Computed values

| Compound | Functional | Remark | Result |
|---|---|---|---|
| P-3m1 MgI<sub>2</sub> (0001)/Fm-3m SrF<sub>2</sub> (111) interface | r²SCAN+rVV10 | - | work of separation (WoS) 0.236 J m-2; shortest film–substrate distance 3.67 Å; interfacial dipole -0.137 eV |
| R-3c LaCuO<sub>3</sub> (01-12)/Fm-3m ThP (100) interface | r²SCAN+rVV10 | - | work of separation (WoS) 5.05 J m-2; shortest film–substrate distance 2.13 Å; work function difference (film minus the substrate) 3.58 eV |
| P6<sub>3</sub>/mcm Sc<sub>5</sub>Si<sub>3</sub> (0001)/P-3m1 CaI<sub>2</sub> (0001) interface | r²SCAN+rVV10 | this method failed a lab check: work of separation | work of separation (WoS) 0.475 J m-2 |
| Pm-3m TbHg (100)/Fm-3m NaCl (100) interface | r²SCAN+rVV10 | this method failed a lab check: work of separation | work of separation (WoS) 0.411 J m-2 |
| indium phosphide (110)/barium hexafluorostannate (01$\bar{1}$2) interface | r²SCAN+rVV10 | - | work of separation (WoS) 0.697 J m-2; shortest film–substrate distance 2.09 Å; interfacial dipole -0.535 eV |
| Fm-3m Al (111)/P-3m1 CaMg<sub>2</sub>As<sub>2</sub> (0001) interface | r²SCAN+rVV10 | this method failed a lab check: work of separation | work of separation (WoS) 0.851 J m-2 |
| I4<sub>1</sub>/amd TiO<sub>2</sub> (112)/Pnma CaTiO<sub>3</sub> (010) interface | r²SCAN+rVV10 | - | work of separation (WoS) 1.63 J m-2; shortest film–substrate distance 1.86 Å; interfacial dipole 1.08 eV |
| F-43m BeTe (111)B/P-3m1 CaZn<sub>2</sub>P<sub>2</sub> (0001) interface | r²SCAN+rVV10 | - | work of separation (WoS) 1.03 J m-2; shortest film–substrate distance 2.06 Å; interfacial dipole -0.308 eV |
| R-3m B<sub>6</sub>As (10-11)/Fm-3m PbS (110) interface | r²SCAN+rVV10 | - | work of separation (WoS) 1.51 J m-2; shortest film–substrate distance 1.94 Å; interfacial dipole 0.757 eV |
| Fm-3m Rb<sub>2</sub>O (100)/Cmc2<sub>1</sub> Rb<sub>2</sub>S<sub>3</sub> (010) interface | r²SCAN+rVV10 | - | work of separation (WoS) 0.557 J m-2; shortest film–substrate distance 2.79 Å; interfacial dipole -0.867 eV |
| F-43m CuI (100)/Pna2<sub>1</sub> CdP<sub>2</sub> (100) interface | r²SCAN+rVV10 | - | work of separation (WoS) 0.505 J m-2; shortest film–substrate distance 2.19 Å; interfacial dipole 0.848 eV |
| R-3m CdCl<sub>2</sub> (0001)/P4/nmm BiOI (001) interface | r²SCAN+rVV10 | - | work of separation (WoS) 0.175 J m-2; shortest film–substrate distance 3.69 Å; interfacial dipole -0.0329 eV |